## Y3Sc2, slab model of the (001) surface, ~8 Å thick ({11-21} of the parent hexagonal lattice), outermost Sc replaced by La
HSE12s results
near-Fermi-level density of states (DOS, window half-width ≈ 0.2 eV): 1.319 states/eV per atom